## FeGa2(PO4)3 (No. 5), (10-1)-oriented surface, O-terminated, with O and GaPO2 beneath
r2SCAN+U results
outward displacement of the outermost O atoms relative to the slab centre: -0.84 Å

## SrO2 (strontium dioxide) (No. 62), (100)-oriented surface, SrO2-terminated, with SrO2 beneath
r²SCAN results
outward displacement of the outermost Sr atoms relative to the slab centre: -0.32 Å

## delafossite EuCuO2, (01-12)-oriented surface, O-terminated, with EuCu beneath
r²SCAN results
outward displacement of the outermost O atoms relative to the slab centre: -0.15 Å

## wurtzite magnesium selenide, (21-30)-oriented surface, MgSe-terminated, with MgSe beneath
r2SCAN+rVV10 results
outward displacement of the outermost Mg atoms relative to the slab centre: -0.49 Å
outward displacement of the outermost Se atoms relative to the slab centre: 0.14 Å

## Cs2P3 (No. 69), (110)-oriented surface, Cs-terminated, with 2 P beneath
r2SCAN+rVV10 results
outward displacement of the outermost Cs atoms relative to the slab centre: -0.01 Å

## Au2TiTe3 (No. 12), (20-1)-oriented surface, Te-terminated, with Te and TiTe beneath
r2SCAN+rVV10 results
outward displacement of the outermost Te atoms relative to the slab centre: 0.00 Å

## URuSb2 (P4/nmm), (101) surface, ending in Sb over RuSb
r²SCAN results
outward displacement of the outermost Sb atoms relative to the slab centre: 0.12 Å

## MnFeGe (P-3m1), (10-10) surface, ending in FeGe over 2 Mn
r²SCAN results
outward displacement of the outermost Fe atoms relative to the slab centre: -0.01 Å
outward displacement of the outermost Ge atoms relative to the slab centre: 0.06 Å

## GaP2O6F (C2/c), (10-1) surface, ending in PO over GaO4F
r²SCAN results
outward displacement of the outermost P atoms relative to the slab centre: -0.85 Å
outward displacement of the outermost O atoms relative to the slab centre: 0.74 Å

## double perovskite Ca2FeOsO6, (010)-oriented surface, terminated by half a layer of O, with half a layer of O, Ca, O, FeOs, O, Ca, 2 O, 2 O and Ca beneath
r2SCAN+U results
outward displacement of the outermost O atoms relative to the slab centre: -0.16 Å

## PrMoO4Br (No. 2), (010)-oriented surface, O-terminated, with Br beneath
r²SCAN results
outward displacement of the outermost O atoms relative to the slab centre: -0.06 Å

## Rb2S5 (dirubidium pentasulfide) (No. 19), (011)-oriented surface, terminated by half a layer of S, with Rb2S2 beneath
r2SCAN+rVV10 results
outward displacement of the outermost S atoms relative to the slab centre: -0.02 Å

## YV6Sn6 (No. 191), (0001)-oriented surface, terminated by half a layer of Sn, with Sn beneath
r²SCAN results
outward displacement of the outermost Sn atoms relative to the slab centre: 0.08 Å

## CeRuB2 (No. 62), (101)-oriented surface, Ru-terminated, with 2 Ce beneath
r²SCAN results
outward displacement of the outermost Ru atoms relative to the slab centre: -0.26 Å

## IrGe4 (No. 152), (10-10)-oriented surface, Ge-terminated, with Ge beneath
r²SCAN results
outward displacement of the outermost Ge atoms relative to the slab centre: -0.29 Å

## scheelite-type BaWO4 (I41/a), (101) surface, ending in Ba over O
r²SCAN results
outward displacement of the outermost Ba atoms relative to the slab centre: -0.24 Å